Simulation summary

rev-vdW-DF2//r²SCAN+rVV10 predicts that the reaction Ru(EtCp)2 → C14H17Ru* + H* (by C-H scission; Ru(EtCp)2 = bis(ethylcyclopentadienyl)ruthenium) at a full inhibitor layer of butylphosphonic acid (bound by BuPO3H2 → PC4H10O3* + ½ H2; 5.7 per nm²) on pristine Ru(0001) (surface cell area 1.57 nm²) (remark: not checked against measurements; a structure isn't fully relaxed; a surface atom is drawn up, over an unknown barrier; from a constrained structure, not a true saddle; the reference layer relaxed to a lower form) has a saddle-point energy relative to the isolated reactants of 7.73 eV, a ΔE‡ (from the adsorbed state) of 8.33 eV and a ΔE_TS = E_TS(with inhibitor) − E_TS(without inhibitor), best site on each surface of 9.56 eV.